Relaxed structures from a DFT study of Pd at the coincidence interface of Ru(0001) with Ti-terminated TiN(111)

They can include metastable forms and reference structures, such as a clean host or a free molecule. Learned potentials proposed many of the starting structures, and made any amorphous part.

A periodic cell (N39PdRu95Ti52), relaxed in r2SCAN with the first 42 atoms held:
187
Lattice="10.8172 0 0 -5.4086 9.368 0 5.4086 -3.1227 22.3658" pbc="T T T"
N 11.245 -1.65 18.346
N 12.058 1.209 18.323
N 4.123 1.935 18.346
N 9.988 3.342 18.346
N 8.332 -2.351 18.398
N 14.12 -0.964 18.357
N 6.186 -0.238 18.398
N 9.146 0.509 18.357
N 7.038 2.648 18.37
N 2.091 4.081 18.357
N 4.997 4.837 18.37
N 7.913 5.509 18.37
N 0.021 6.216 18.398
Ti 4.906 -1.505 19.528
Ti 7.875 -0.608 19.528
Ti 10.822 0.037 19.503
Ti 2.873 0.724 19.503
Ti 5.772 1.468 19.542
Ti 11.661 2.865 19.503
Ti 6.649 4.332 19.535
Ti 9.567 5.004 19.542
Ti 1.758 5.74 19.528
Ti 4.608 6.523 19.542
Ti 12.869 -2.195 19.551
Ti 8.705 2.208 19.551
Ti 3.782 3.613 19.551
Ru 5.323 3.512 21.736
Ru 8.022 3.593 21.736
Ru 6.603 5.89 21.736
Ru 10.685 -1.152 21.754
Ru 13.416 -1.059 21.762
Ru 3.972 1.2 21.754
Ru 6.758 1.179 21.762
Ru 9.415 1.167 21.762
Ru 12.058 1.209 21.77
Ru 2.526 3.518 21.762
Ru 10.7 3.578 21.754
Ru 3.865 5.813 21.762
Ru 9.325 6.002 21.762
Ru 8.022 -1.197 21.864
Ru 5.342 -1.083 21.864
Ru 1.175 5.907 21.864
Ru 5.279 0.406 1.532
Ru 7.976 0.436 1.531
Ru 3.953 2.762 1.549
Ru 6.64 2.765 1.52
Ru -0.081 5.107 1.531
Ru 2.613 5.13 1.532
Ru 5.299 5.124 1.521
Ru 8.012 5.105 1.521
Ru -1.457 7.427 1.531
Ru 1.241 7.454 1.505
Ru 3.936 7.482 1.534
Ru 2.59 0.4 1.584
Ru 10.684 0.446 1.583
Ru 1.267 2.782 1.584
Ru 9.358 2.781 1.558
Ru 6.638 7.452 1.55
Ru 6.646 -0.36 3.646
Ru 5.304 1.979 3.645
Ru 7.995 1.992 3.642
Ru -1.456 4.342 3.644
Ru 3.953 4.335 3.645
Ru 6.648 4.331 3.646
Ru -2.815 6.666 3.644
Ru -0.102 6.672 3.646
Ru 2.592 6.68 3.647
Ru 5.287 6.672 3.647
Ru 1.232 -0.363 3.672
Ru 3.954 -0.374 3.653
Ru 9.333 -0.351 3.657
Ru -0.112 2.001 3.67
Ru 2.607 1.986 3.67
Ru 1.257 4.349 3.66
Ru 2.599 0.416 5.793
Ru 5.305 0.423 5.819
Ru 7.995 0.438 5.816
Ru 10.696 0.433 5.789
Ru 1.252 2.778 5.791
Ru 3.969 2.766 5.811
Ru 6.656 2.775 5.816
Ru 9.348 2.79 5.805
Ru -0.11 5.12 5.816
Ru 2.602 5.11 5.822
Ru 5.303 5.102 5.82
Ru 7.995 5.114 5.814
Ru -1.467 7.443 5.817
Ru 6.638 7.435 5.81
Ru 1.243 7.455 5.822
Ru 3.94 7.453 5.821
Ru 3.945 -0.367 7.91
Ru 12.036 -0.367 7.872
Ru 6.662 -0.35 7.942
Ru 9.345 -0.339 7.919
Ru 2.618 1.972 7.877
Ru 5.324 1.979 7.93
Ru 8.025 2.01 7.912
Ru 10.717 2.022 7.864
Ru 1.247 4.328 7.931
Ru 3.956 4.304 7.931
Ru 9.353 4.362 7.913
Ru -0.117 6.678 7.938
Ru 2.595 6.661 7.94
Ru 5.28 6.654 7.931
Ru 7.974 6.676 7.93
Ru 6.657 4.328 7.967
Ru 2.555 0.377 9.959
Ru 10.711 0.479 9.956
Ru 1.34 2.741 9.988
Ru 5.291 0.355 10.067
Ru 8.015 0.444 10.094
Ru 3.978 2.652 10.064
Ru 6.671 2.762 10.092
Pd 9.444 2.857 10.141
Ru 2.6 5.089 10.077
Ru 5.276 5.074 10.092
Ru -0.03 5.189 10.085
Ru 7.962 5.175 10.11
Ru 1.245 7.449 10.055
Ru -1.485 7.459 10.075
Ru 3.886 7.498 10.067
Ru 6.542 7.485 10.064
Ti 5.016 -1.429 12.329
Ti 7.883 -0.746 12.325
Ti 10.822 -0.093 12.294
Ti 2.982 0.8 12.301
Ti 5.832 1.489 12.284
Ti 8.666 2.121 12.338
Ti 0.743 2.92 12.319
Ti 3.732 3.659 12.287
Ti 6.654 4.332 12.296
Ti 9.519 5.068 12.287
Ti 1.635 5.798 12.332
Ti 4.593 6.455 12.283
Ti 7.523 7.198 12.291
N 12.516 -0.467 13.431
N 10.371 1.646 13.431
N 2.462 2.447 13.438
N 9.559 -1.216 13.477
N 4.583 0.258 13.477
N 7.46 0.945 13.497
N 5.382 3.154 13.465
N 8.3 3.826 13.463
N 0.39 4.584 13.481
N 3.31 5.319 13.488
N 6.259 6.014 13.463
N -1.644 6.731 13.489
N 1.24 7.454 13.513
Ti 12.048 1.206 14.631
Ti 11.238 -1.676 14.669
Ti 3.327 -0.952 14.665
Ti 6.224 -0.232 14.682
Ti 9.146 0.48 14.672
Ti 4.142 1.941 14.671
Ti 7.043 2.645 14.686
Ti 9.967 3.362 14.668
Ti 2.069 4.097 14.668
Ti 4.982 4.831 14.676
Ti 7.911 5.519 14.675
Ti 0 6.244 14.683
Ti 2.906 6.982 14.683
N 12.9 -2.158 15.91
N 4.984 -1.437 15.936
N 7.892 -0.713 15.937
N 10.814 0.004 15.9
N 2.903 0.732 15.897
N 5.802 1.452 15.924
N 8.719 2.162 15.913
N 11.637 2.887 15.898
N 3.734 3.623 15.911
N 6.647 4.333 15.919
N 9.563 5.041 15.923
N 1.659 5.775 15.937
N 4.578 6.501 15.922
Ti 6.648 -1.914 17.198
Ti 9.563 -1.189 17.167
Ti 12.484 -0.469 17.151
Ti 4.564 0.247 17.169
Ti 7.469 0.969 17.165
Ti 10.391 1.679 17.153
Ti 2.481 2.418 17.153
Ti 5.385 3.138 17.157
Ti 8.315 3.833 17.159
Ti 0.412 4.568 17.169
Ti 3.328 5.302 17.163
Ti 6.249 6.022 17.156
Ti 9.148 6.723 17.163

A periodic cell (N39PdRu95Ti52), relaxed in r2SCAN with the first 42 atoms held:
187
Lattice="10.8172 0 0 -5.4086 9.368 0 5.4086 -3.1227 22.3658" pbc="T T T"
N 11.245 -1.65 18.346
N 12.058 1.209 18.323
N 4.123 1.935 18.346
N 9.988 3.342 18.346
N 8.332 -2.351 18.398
N 14.12 -0.964 18.357
N 6.186 -0.238 18.398
N 9.146 0.509 18.357
N 7.038 2.648 18.37
N 2.091 4.081 18.357
N 4.997 4.837 18.37
N 7.913 5.509 18.37
N 0.021 6.216 18.398
Ti 4.906 -1.505 19.528
Ti 7.875 -0.608 19.528
Ti 10.822 0.037 19.503
Ti 2.873 0.724 19.503
Ti 5.772 1.468 19.542
Ti 11.661 2.865 19.503
Ti 6.649 4.332 19.535
Ti 9.567 5.004 19.542
Ti 1.758 5.74 19.528
Ti 4.608 6.523 19.542
Ti 12.869 -2.195 19.551
Ti 8.705 2.208 19.551
Ti 3.782 3.613 19.551
Ru 5.323 3.512 21.736
Ru 8.022 3.593 21.736
Ru 6.603 5.89 21.736
Ru 10.685 -1.152 21.754
Ru 13.416 -1.059 21.762
Ru 3.972 1.2 21.754
Ru 6.758 1.179 21.762
Ru 9.415 1.167 21.762
Ru 12.058 1.209 21.77
Ru 2.526 3.518 21.762
Ru 10.7 3.578 21.754
Ru 3.865 5.813 21.762
Ru 9.325 6.002 21.762
Ru 8.022 -1.197 21.864
Ru 5.342 -1.083 21.864
Ru 1.175 5.907 21.864
Ru 5.277 0.404 1.532
Ru 7.974 0.434 1.53
Ru 3.95 2.76 1.55
Ru 6.638 2.763 1.522
Ru 9.356 2.779 1.548
Ru -0.084 5.105 1.532
Ru 2.612 5.129 1.531
Ru 5.297 5.124 1.522
Ru 8.009 5.103 1.522
Ru -1.459 7.425 1.531
Ru 1.239 7.452 1.504
Ru 3.934 7.481 1.531
Ru 6.636 7.452 1.548
Ru 2.588 0.398 1.583
Ru 10.683 0.443 1.593
Ru 1.265 2.779 1.584
Ru 6.641 -0.362 3.647
Ru 5.301 1.975 3.646
Ru 7.991 1.99 3.65
Ru -1.461 4.337 3.646
Ru 3.95 4.331 3.645
Ru 6.646 4.327 3.644
Ru -2.819 6.662 3.644
Ru -0.106 6.668 3.646
Ru 2.588 6.676 3.645
Ru 1.23 -0.366 3.671
Ru 3.95 -0.376 3.653
Ru 9.328 -0.354 3.651
Ru -0.117 2 3.671
Ru 2.604 1.982 3.675
Ru 1.252 4.345 3.653
Ru 5.283 6.669 3.652
Ru 2.594 0.411 5.789
Ru 5.299 0.42 5.82
Ru 7.991 0.431 5.816
Ru 10.688 0.43 5.792
Ru 1.245 2.774 5.789
Ru 3.96 2.76 5.813
Ru 6.653 2.769 5.821
Ru 9.342 2.786 5.806
Ru -0.116 5.113 5.82
Ru 2.6 5.108 5.818
Ru 5.296 5.102 5.82
Ru 7.99 5.109 5.818
Ru -1.474 7.439 5.818
Ru 1.236 7.449 5.821
Ru 3.931 7.446 5.813
Ru 6.634 7.434 5.807
Ru 3.938 -0.372 7.909
Ru 6.652 -0.357 7.938
Ru 9.34 -0.355 7.894
Ru 12.028 -0.37 7.856
Ru 2.605 1.96 7.888
Ru 5.317 1.977 7.931
Ru 8.022 2.001 7.942
Ru 10.7 2.017 7.869
Ru 1.247 4.324 7.91
Ru 3.949 4.296 7.928
Ru 9.34 4.35 7.93
Ru -0.126 6.672 7.937
Ru 2.585 6.653 7.938
Ru 5.269 6.653 7.939
Ru 7.968 6.672 7.931
Ru 6.644 4.324 7.957
Ru 2.565 0.358 9.968
Pd 10.677 0.489 10.037
Ru 1.304 2.772 9.977
Ru 5.287 0.347 10.062
Ru 7.976 0.425 10.079
Ru 3.967 2.656 10.071
Ru 6.692 2.769 10.098
Ru 9.418 2.87 10.08
Ru -0.048 5.137 10.071
Ru 2.591 5.073 10.066
Ru 5.27 5.057 10.092
Ru 7.967 5.147 10.088
Ru 1.23 7.446 10.06
Ru -1.491 7.452 10.072
Ru 3.863 7.468 10.071
Ru 6.55 7.462 10.068
Ti 5.018 -1.425 12.329
Ti 7.891 -0.738 12.328
Ti 2.985 0.806 12.296
Ti 5.842 1.49 12.282
Ti 8.686 2.149 12.29
Ti 0.73 2.938 12.31
Ti 3.735 3.662 12.291
Ti 6.65 4.336 12.299
Ti 9.517 5.057 12.283
Ti 1.643 5.805 12.325
Ti 4.596 6.461 12.278
Ti 7.527 7.202 12.285
Ti 10.836 -0.088 12.357
N 12.517 -0.463 13.442
N 10.378 1.653 13.434
N 2.463 2.452 13.438
N 9.569 -1.21 13.481
N 4.587 0.262 13.476
N 7.463 0.948 13.492
N 5.388 3.156 13.463
N 8.302 3.829 13.464
N 0.391 4.59 13.48
N 3.313 5.325 13.486
N 6.263 6.017 13.464
N -1.641 6.733 13.487
N 1.242 7.458 13.51
Ti 12.061 1.216 14.642
Ti 11.24 -1.678 14.68
Ti 3.323 -0.948 14.662
Ti 6.223 -0.234 14.683
Ti 9.143 0.49 14.671
Ti 4.151 1.943 14.67
Ti 7.048 2.642 14.677
Ti 9.971 3.362 14.672
Ti 2.072 4.102 14.667
Ti 4.985 4.832 14.677
Ti 7.916 5.527 14.675
Ti 0.001 6.248 14.681
Ti 2.912 6.991 14.68
N 12.904 -2.157 15.913
N 4.986 -1.435 15.935
N 7.893 -0.71 15.936
N 10.815 0.009 15.901
N 2.906 0.734 15.899
N 5.806 1.455 15.923
N 8.72 2.165 15.912
N 11.64 2.892 15.899
N 3.736 3.624 15.91
N 6.65 4.333 15.917
N 9.565 5.043 15.923
N 1.661 5.779 15.935
N 4.579 6.501 15.925
Ti 6.65 -1.914 17.2
Ti 9.563 -1.187 17.169
Ti 12.486 -0.469 17.154
Ti 4.564 0.248 17.168
Ti 7.47 0.971 17.162
Ti 10.391 1.68 17.154
Ti 2.482 2.42 17.152
Ti 5.385 3.14 17.158
Ti 8.315 3.833 17.156
Ti 0.411 4.568 17.169
Ti 3.329 5.303 17.162
Ti 6.25 6.023 17.157
Ti 9.151 6.724 17.162

A periodic cell (N39PdRu95Ti52), relaxed in r2SCAN with the first 42 atoms held:
187
Lattice="10.8172 0 0 -5.4086 9.368 0 5.4086 -3.1227 22.3658" pbc="T T T"
N 11.245 -1.65 18.346
N 12.058 1.209 18.323
N 4.123 1.935 18.346
N 9.988 3.342 18.346
N 8.332 -2.351 18.398
N 14.12 -0.964 18.357
N 6.186 -0.238 18.398
N 9.146 0.509 18.357
N 7.038 2.648 18.37
N 2.091 4.081 18.357
N 4.997 4.837 18.37
N 7.913 5.509 18.37
N 0.021 6.216 18.398
Ti 4.906 -1.505 19.528
Ti 7.875 -0.608 19.528
Ti 10.822 0.037 19.503
Ti 2.873 0.724 19.503
Ti 5.772 1.468 19.542
Ti 11.661 2.865 19.503
Ti 6.649 4.332 19.535
Ti 9.567 5.004 19.542
Ti 1.758 5.74 19.528
Ti 4.608 6.523 19.542
Ti 12.869 -2.195 19.551
Ti 8.705 2.208 19.551
Ti 3.782 3.613 19.551
Ru 5.323 3.512 21.736
Ru 8.022 3.593 21.736
Ru 6.603 5.89 21.736
Ru 10.685 -1.152 21.754
Ru 13.416 -1.059 21.762
Ru 3.972 1.2 21.754
Ru 6.758 1.179 21.762
Ru 9.415 1.167 21.762
Ru 12.058 1.209 21.77
Ru 2.526 3.518 21.762
Ru 10.7 3.578 21.754
Ru 3.865 5.813 21.762
Ru 9.325 6.002 21.762
Ru 8.022 -1.197 21.864
Ru 5.342 -1.083 21.864
Ru 1.175 5.907 21.864
Ru 5.275 0.407 1.531
Ru 7.971 0.437 1.53
Ru 3.948 2.764 1.548
Ru 6.636 2.767 1.522
Ru 9.354 2.783 1.55
Ru -0.086 5.109 1.534
Ru 2.608 5.133 1.533
Ru 5.294 5.126 1.521
Ru 8.007 5.107 1.522
Ru -1.462 7.429 1.537
Ru 1.236 7.455 1.506
Ru 3.931 7.483 1.538
Ru 2.584 0.401 1.585
Ru 10.68 0.445 1.586
Ru 1.262 2.783 1.589
Ru 6.633 7.455 1.553
Ru 6.636 -0.356 3.647
Ru 5.296 1.98 3.646
Ru 7.987 1.995 3.645
Ru -1.466 4.344 3.645
Ru 3.944 4.337 3.645
Ru 6.641 4.333 3.645
Ru -2.822 6.664 3.644
Ru 2.585 6.684 3.649
Ru 5.277 6.671 3.646
Ru 1.222 -0.358 3.68
Ru 3.949 -0.37 3.651
Ru 9.319 -0.346 3.654
Ru -0.125 2.008 3.668
Ru 2.602 1.991 3.67
Ru 1.247 4.348 3.657
Ru -0.112 6.676 3.651
Ru 2.601 0.429 5.759
Ru 5.291 0.426 5.822
Ru 7.982 0.44 5.822
Ru 10.665 0.445 5.759
Ru 1.237 2.779 5.796
Ru 3.956 2.773 5.81
Ru 6.643 2.78 5.82
Ru 9.335 2.796 5.809
Ru -0.125 5.124 5.816
Ru 2.594 5.117 5.816
Ru 5.286 5.109 5.819
Ru 7.983 5.117 5.816
Ru 6.627 7.426 5.775
Ru -1.484 7.452 5.827
Ru 1.23 7.459 5.822
Ru 3.931 7.458 5.829
Ru 3.934 -0.355 7.927
Pd 11.999 -0.363 7.881
Ru 6.638 -0.344 7.946
Ru 9.316 -0.335 7.934
Ru 2.608 1.985 7.88
Ru 5.308 1.986 7.936
Ru 8.003 2.016 7.934
Ru 10.679 2.03 7.886
Ru 1.237 4.342 7.907
Ru 3.941 4.308 7.933
Ru 9.33 4.363 7.93
Ru 5.265 6.642 7.945
Ru -0.134 6.683 7.941
Ru 2.574 6.664 7.943
Ru 7.961 6.666 7.937
Ru 6.635 4.333 7.963
Ru 1.28 2.774 9.947
Ru 2.52 0.389 10.001
Ru 10.648 0.518 10.019
Ru 5.268 0.358 10.076
Ru 7.985 0.447 10.075
Ru 3.948 2.666 10.07
Ru 6.675 2.779 10.104
Ru 9.415 2.864 10.073
Ru -0.059 5.149 10.072
Ru 2.576 5.087 10.08
Ru 5.256 5.071 10.098
Ru 7.957 5.155 10.099
Ru -1.502 7.461 10.069
Ru 1.221 7.458 10.067
Ru 3.855 7.494 10.066
Ru 6.517 7.487 10.116
Ti 5.021 -1.434 12.33
Ti 7.896 -0.749 12.332
Ti 10.842 -0.097 12.315
Ti 2.998 0.795 12.298
Ti 5.849 1.487 12.285
Ti 8.705 2.13 12.289
Ti 0.737 2.918 12.3
Ti 3.743 3.659 12.294
Ti 6.659 4.327 12.302
Ti 9.52 5.049 12.284
Ti 1.643 5.797 12.33
Ti 4.604 6.455 12.282
Ti 7.526 7.195 12.287
N 12.53 -0.468 13.444
N 10.386 1.646 13.442
N 2.469 2.444 13.434
N 9.569 -1.217 13.479
N 4.596 0.254 13.481
N 7.47 0.941 13.489
N 5.393 3.15 13.466
N 8.307 3.821 13.464
N 0.394 4.578 13.475
N 3.317 5.319 13.488
N 6.266 6.011 13.465
N -1.637 6.725 13.489
N 1.247 7.453 13.512
Ti 12.065 1.208 14.636
Ti 11.241 -1.679 14.676
Ti 3.333 -0.956 14.666
Ti 6.229 -0.238 14.683
Ti 9.149 0.482 14.669
Ti 4.155 1.939 14.673
Ti 7.055 2.637 14.677
Ti 9.975 3.36 14.67
Ti 2.074 4.094 14.664
Ti 4.988 4.827 14.679
Ti 7.919 5.522 14.678
Ti 0.007 6.242 14.682
Ti 2.913 6.982 14.683
N 12.905 -2.16 15.912
N 4.989 -1.439 15.936
N 7.897 -0.713 15.937
N 10.818 0.005 15.899
N 2.908 0.731 15.898
N 5.81 1.451 15.924
N 8.724 2.161 15.911
N 11.642 2.887 15.897
N 3.737 3.62 15.911
N 6.653 4.33 15.917
N 9.568 5.039 15.922
N 1.663 5.774 15.936
N 4.582 6.499 15.925
Ti 6.651 -1.914 17.2
Ti 9.565 -1.189 17.169
Ti 12.486 -0.47 17.151
Ti 4.565 0.247 17.168
Ti 7.472 0.97 17.162
Ti 10.392 1.678 17.151
Ti 2.483 2.418 17.152
Ti 5.387 3.138 17.158
Ti 8.316 3.831 17.157
Ti 0.413 4.567 17.168
Ti 3.33 5.301 17.162
Ti 6.252 6.022 17.158
Ti 9.152 6.721 17.162

A slab (N39PdRu96Ti52, net moment 7.8 μB), relaxed in r2SCAN with the first 42 atoms held:
188
Lattice="10.8172 0 0 -5.4086 9.368 0 0 0 33.02" pbc="T T F"
N 9.146 0.509 12.517
N 1.241 1.209 12.483
N 4.123 1.935 12.506
N 7.038 2.648 12.53
N -0.829 3.342 12.506
N 2.091 4.081 12.517
N 4.997 4.837 12.53
N -2.904 5.509 12.53
N 5.836 7.718 12.506
N -2.106 8.404 12.517
N 0.021 6.216 12.559
N 2.923 7.017 12.559
N 0.777 9.129 12.559
Ti 0.005 0.037 13.664
Ti 2.873 0.724 13.664
Ti 5.772 1.468 13.702
Ti 8.705 2.208 13.712
Ti 0.844 2.865 13.664
Ti 3.782 3.613 13.712
Ti 6.649 4.331 13.696
Ti -1.25 5.003 13.702
Ti 1.758 5.74 13.688
Ti 4.608 6.523 13.702
Ti -3.357 7.173 13.712
Ti -0.503 7.863 13.688
Ti 2.466 8.76 13.688
Ru 1.241 1.209 15.93
Ru 3.972 1.2 15.915
Ru 6.758 1.179 15.923
Ru 9.415 1.167 15.922
Ru 2.525 3.518 15.922
Ru 5.323 3.512 15.897
Ru -0.117 3.578 15.915
Ru 8.022 3.593 15.897
Ru 3.865 5.813 15.923
Ru 6.602 5.89 15.897
Ru -1.492 6.002 15.923
Ru 5.276 8.216 15.915
Ru -2.811 8.309 15.922
Ru 1.175 5.907 16.024
Ru 2.613 8.171 16.024
Ru -0.067 8.285 16.024
Pd 5.818 7.689 4.599
Ti 2.909 0.73 6.498
Ti 5.819 1.449 6.499
Ti 8.727 2.166 6.504
Ti 0.821 2.888 6.505
Ti 3.739 3.615 6.504
Ti 6.648 4.332 6.494
Ti -1.259 5.058 6.505
Ti 1.66 5.776 6.51
Ti 4.575 6.5 6.493
Ti -3.346 7.216 6.492
Ti -0.424 7.936 6.509
Ti 2.486 8.655 6.502
Ti 5.403 9.362 6.493
N 4.57 0.248 7.621
N 7.477 0.968 7.622
N -0.429 1.7 7.62
N 2.49 2.412 7.616
N 5.4 3.131 7.617
N 8.312 3.849 7.617
N 0.41 4.572 7.62
N 3.314 5.287 7.626
N 6.236 6.012 7.617
N -1.657 6.729 7.626
N 1.241 7.455 7.625
N 4.15 8.176 7.619
N -3.749 8.896 7.615
Ti 9.143 0.497 8.83
Ti 1.237 1.213 8.823
Ti 4.153 1.927 8.828
Ti 7.061 2.652 8.826
Ti -0.839 3.372 8.828
Ti 2.078 4.093 8.827
Ti 4.982 4.813 8.831
Ti -2.912 5.531 8.831
Ti -0.003 6.253 8.835
Ti 2.903 6.973 8.839
Ti 5.816 7.696 8.83
Ti -2.083 8.407 8.831
Ti 0.824 9.133 8.835
N 10.809 0.008 10.07
N 2.906 0.728 10.067
N 5.812 1.45 10.08
N 8.721 2.168 10.075
N 0.823 2.892 10.07
N 3.737 3.617 10.075
N 6.649 4.332 10.076
N -1.253 5.048 10.082
N 1.66 5.776 10.091
N 4.572 6.497 10.082
N -3.328 7.209 10.075
N -0.42 7.93 10.089
N 2.485 8.656 10.088
Ti 4.562 0.243 11.334
Ti 7.467 0.969 11.331
Ti -0.428 1.68 11.323
Ti 2.484 2.418 11.321
Ti 5.388 3.138 11.323
Ti 8.313 3.835 11.323
Ti 0.416 4.57 11.334
Ti 3.33 5.304 11.333
Ti 6.246 6.022 11.322
Ti -1.666 6.72 11.333
Ti 4.151 8.183 11.332
Ti -3.742 8.895 11.321
Ti 1.241 7.455 11.36
Ru -0.113 2.003 18.044
Ru 2.601 1.983 18.045
Ru 6.647 4.332 18.031
Ru -4.181 9.011 18.045
Ru 5.324 1.984 18.055
Ru 8.02 2.008 18.055
Ru 1.228 4.332 18.074
Ru 3.948 4.305 18.056
Ru -1.475 4.361 18.056
Ru 2.587 6.647 18.111
Ru -2.844 6.682 18.056
Ru -0.136 6.691 18.111
Ru 5.275 6.652 18.056
Ru -1.461 9.025 18.073
Ru 1.264 9.026 18.11
Ru 3.949 9.007 18.073
Ru 1.238 1.209 20.157
Ru 3.947 1.216 20.169
Ru 6.659 1.222 20.175
Ru 9.357 1.214 20.168
Ru 2.592 3.543 20.168
Ru 5.301 3.547 20.166
Ru -0.122 3.551 20.169
Ru 7.999 3.558 20.166
Ru -1.484 5.896 20.176
Ru 1.23 5.887 20.196
Ru 3.949 5.875 20.176
Ru 6.641 5.889 20.166
Ru -2.825 8.238 20.168
Ru -0.115 8.245 20.196
Ru 2.6 8.231 20.195
Ru 5.299 8.228 20.169
Ru -0.113 1.991 22.329
Ru 2.588 1.988 22.329
Ru 5.294 1.99 22.332
Ru 8.002 1.992 22.333
Ru -1.468 4.334 22.333
Ru 1.236 4.329 22.33
Ru 3.94 4.329 22.333
Ru 6.645 4.333 22.321
Ru -2.824 6.678 22.333
Ru -0.118 6.674 22.333
Ru 2.59 6.673 22.333
Ru 5.292 6.674 22.333
Ru -4.174 9.019 22.329
Ru -1.471 9.019 22.33
Ru 1.238 9.019 22.333
Ru 3.945 9.018 22.33
Ru 1.236 1.21 24.47
Ru 3.94 1.211 24.47
Ru 6.645 1.211 24.467
Ru 9.35 1.209 24.469
Ru -0.117 3.55 24.47
Ru 2.588 3.551 24.469
Ru 5.294 3.553 24.467
Ru 7.996 3.552 24.467
Ru -1.47 5.893 24.467
Ru 1.236 5.893 24.472
Ru 3.942 5.893 24.467
Ru 6.645 5.893 24.467
Ru -2.82 8.237 24.469
Ru -0.117 8.236 24.472
Ru 2.589 8.236 24.472
Ru 5.294 8.236 24.47
Ru -0.117 1.991 26.514
Ru 2.59 1.992 26.514
Ru 5.294 1.994 26.515
Ru 7.998 1.992 26.515
Ru -1.47 4.332 26.515
Ru 1.236 4.333 26.513
Ru 3.942 4.333 26.515
Ru 6.646 4.333 26.514
Ru -2.82 6.674 26.515
Ru -0.116 6.677 26.513
Ru 2.588 6.673 26.513
Ru 5.296 6.673 26.515
Ru -4.17 9.015 26.514
Ru -1.467 9.018 26.513
Ru 1.24 9.017 26.513
Ru 3.942 9.016 26.513
